At the r2SCAN level, tetragonal SrScHO2 [P4/mmm] shows a density of 4.23 g/cm³.